LAK on r2SCAN geometries gives selenium-doped cubic BN (space group F-43m), 6.25% N-site substitution, 5.3×10²¹ cm⁻³ (neutral dopants arranged periodically, fixed undoped r2SCAN cell, without spin-orbit interaction) (remark: not checked against measurements) a ΔE_VBM (doped minus undoped, host cores aligned) of 0.333 eV, an unfolded spectral weight of the valence band maximum of 83 %, a Se share of the VB edge of 16 %, a ΔE_CBM (doped minus undoped, host cores aligned) of -0.476 eV, a CBM spectral weight of 97 % and a proportion of the CBM wavefunction residing on Se of 11 %.
r2SCAN+rVV10 predicts that one Ar atom in Na₂Si₂O₅ glass (site of lowest insertion energy in one supercell, nearest atom of the unperturbed glass 2.82 Å from its center, tightest contact Ar–Na 2.89 Å, thermal motion neglected) (remark: a learned potential made the glass) has a guest harm. vib. freq. (highest, glass fixed) of 130 1/cm, a 2nd highest guest harmonic frequency in the frozen-host approximation of 110 1/cm and a harmonic wavenumber ν̃ of the 3rd highest guest mode in a rigid glass matrix of 60 1/cm.
rev-vdW-DF2//r2SCAN+rVV10 gives the etch step (*O)3Si(NH2) + HCl(g) → (*O)3SiCl + NH3(g) (HCl replacing NH2) on α-cristobalite SiO2(101) with 4.9 NH2 per nm² (1.63 nm² cell) (remark: not checked against measurements; the surface is metastable, as it has a lower form) a relative energy of the separated products (separated reactants = 0) of -0.19 eV, a reaction energy from separated reactants to separated products at the most favorable site found of -0.29 eV, a reaction energy ΔE_r (free reactants to adsorbed products, desorption excluded) of -0.49 eV and an energy required to desorb the volatile reaction product of 0.30 eV.
HSE06 gives the (N_O–Mg_Hf) defect complex in m-hafnium(IV) oxide (charge 0, spin 1/2, on the O site with 3 Hf at a mean 2.08 Å, about C1 symmetry, nucleus: O with 3 Hf at 2.14 to 2.18 Å and 1 Mg at 2.29 Å, 2.67 Å from the atom with the most spin) (remark: the sign means little, as η is near 1) a ¹⁷O quadrupolar coupling constant C_Q of -0.95 MHz and an asymmetry of the EFG tensor of 0.98.
HISS predicts that interstitial O near the interface of SiO2 on the polar faces of 4H-SiC (0.6 Å into the amorphous SiO2 from interface 2, the C face, (000-1), of 4H-SiC against SiO2, bonded to 1 C + 2 Si at charge +2, bonded to 2 Si at charge -2, Fermi level at the VBM of 4H-SiC, against O2 molecules) (remark: one site in one model; its depth differs with its charge; not checked against measurements) has a ΔE_f, charge state +2 of -2.49 eV.
DD-PBE0 on HSE06 geometries gives a Se_N center in beta-trisilicon tetranitride (charge -2, spin 1/2, on the N site with 3 Si at a mean 1.74 Å, about C1 symmetry, nucleus: Si with 3 N at 1.78 to 1.85 Å and 1 Si at 2.45 Å, 3.03 Å from the atom with the most spin) (remark: this charge is never the stable one) an integrated spin magnetization in the atom's Voronoi volume of 0.087 electrons.
r2SCAN predicts that a Ni_Ti center in anatase titanium(IV) oxide (space group I4₁/amd) (total magnetization (μB): 2 for q = +2, 1 for q = +1) (remark: the same atoms are lower as another defect; one charge would lose its carrier to a band; such values missed their lab check) has an effective phonon frequency ħΩ for charge state +2 in the +2/+1 configuration coordinate diagram of 32 meV, a structural relaxation energy of the q = +1 state from the atomic positions of the q = +2 state of 0.86 eV, a Huang–Rhys factor S for relaxation in charge state +1 from the geometry of charge state +2 of 17, an effective phonon frequency ħΩ for charge state +1 in the +2/+1 configuration coordinate diagram of 43 meV and an emission FWHM at 0 K for electron capture in charge state +2 of 0.43 eV.
HSE06 on r2SCAN geometries gives a Zn atom (bonded to 4 O; 3.53 Å from the defect) at an O vacancy holding one H (charge +1; as H on metal; the missing O was bonded to 4 In; nearest metals In at 1.9 Å, In at 2.4 Å, In at 2.4 Å, In at 2.8 Å and Zn at 3.5 Å) in amorphous In-Zn oxide (In:Zn = 2:1) (remark: such values missed their lab check; a learned potential made the glass) a ⁶⁷Zn quadrupole coupling constant (C_Q) of 9.4 MHz.